DFT results

With PBEsol, we obtain for BaMoPO6 (P312) an E_form of -2.3 eV/atom.

With HSE06, we obtain for tetragonal InNb₈ (I4/mmm, No. 139) an E_form of 0.0 eV/atom.

Calculations on rhombohedral CoMo₂W (R3̄m, No. 166) with PET-OMat-S (machine-learned potential) yield an E_form of 0.4 eV/atom.

Calculations on tetragonal PtTa₇ (I4/mmm, No. 139) with MACE-MPA-0 (machine-learned potential) yield an E_form of -0.2 eV/atom.

With r2SCAN, we obtain for tetragonal Co₅FeGa₂ (I4/mmm, No. 139) an E_form of -0.2 eV/atom.

With HSE06, we obtain for hexagonal CGaNbTi (P6̄m2, No. 187) an E_form of -0.8 eV/atom.

With PET-MAD-S 1.6 (machine-learned potential), we obtain for Mg4Pd3In (P4/mmm) an E_form of -0.6 eV/atom.

Calculations on tetragonal BiLaO₂Y (P4/mmm, No. 123) with r2SCAN yield an E_form of -3.0 eV/atom.

With SevenNet-l3i5 (machine-learned potential), we obtain for trigonal AlBaIrO₆ (P3̄1m, No. 162) an E_form of -1.6 eV/atom.

Calculations on hexagonal Ag₂BaSi (P6₃/mmc, No. 194) with PET-MAD-S 1.6 (machine-learned potential) yield an E_form of -0.2 eV/atom.

Calculations on tetragonal CrCu₃ (I4/mmm, No. 139) with r2SCAN yield an E_form of 0.1 eV/atom.

Calculations on Y2ScAlN4 (I-4m2) with r2SCAN yield an E_form of -1.7 eV/atom.

Calculations on monoclinic CuNi₂ (P2/m, No. 10) with MACE-MPA-0 (machine-learned potential) yield an E_form of 0.0 eV/atom.

Calculations on hexagonal Al₄C₄LiNa₃ (P6̄m2, No. 187) with PBEsol yield an E_form of 0.2 eV/atom.

Calculations on monoclinic Co₄IrNi₃ (P2/m, No. 10) with PBEsol yield an E_form of 0.0 eV/atom.

With BLYP, we obtain for Mo8Ni (I4/mmm) (remark: doubtful: it includes the strain energy of another functional's geometry) an E_form of 0.1 eV/atom.

Calculations on orthorhombic BiFe₂LaO₆ (Pmn2₁, No. 31) with PBEsol (remark: doubtful) yield an E_form of -1.9 eV/atom.

With optB88-vdW, we obtain for orthorhombic Ir₅Nb₂Ta₂ (Immm, No. 71) (remark: doubtful: it includes the strain energy of another functional's geometry) an E_form of -0.5 eV/atom.

Calculations on tetragonal Al₃Co₆MoTa₂ (P4/mmm, No. 123) with r2SCAN (remark: doubtful: it includes the strain energy of another functional's geometry) yield an E_form of -0.3 eV/atom.

With r²SCAN+rVV10, we obtain for PbTl2Se2O8 (R-3m) an E_form of -1.0 eV/atom.

Calculations on tetragonal NiV₈ (I4/mmm, No. 139) with PBEsol yield an E_form of -0.1 eV/atom.

Calculations on AlB4N5 (I-4m2) with LAK yield an E_form of -1.1 eV/atom.

Calculations on trigonal As₂LaLi₃ (P3̄m1, No. 164) with RPA@r²SCAN yield an E_form of -1.1 eV/atom.

With TPSS, we obtain for orthorhombic AuCuIn₂Ni₂ (Cmmm, No. 65) (remark: doubtful: it includes the strain energy of another functional's geometry) an E_form of 0.0 eV/atom.